Calculated properties

Formula & Space group & System & Functional & Remark & Result \\
\hline
HfZrVN3 & P3m1 & (11-20) surface, 9.5 Å film & BLYP & doubtful & work function 2.6 eV \\
HfMoN$_2$ & #187 & substitutional zirconium on the hafnium site, 11.1% Zr & revTPSS & - & density of states within about 0.4 eV of the Fermi level 0.286 states/eV per atom \\
ZnCoBr$_4$ & - & atomically thin sheet & r2SCAN meta-GGA & - & ionization potential 6.8 eV \\
Fe$_4$O$_3$F$_5$ & #38 & - & LAK & - & density of states within about 0.4 eV of the Fermi level 0.277 states/eV per atom; spin polarisation near the Fermi level 9.56 %; largest spin moment on one atom 4.099 μB \\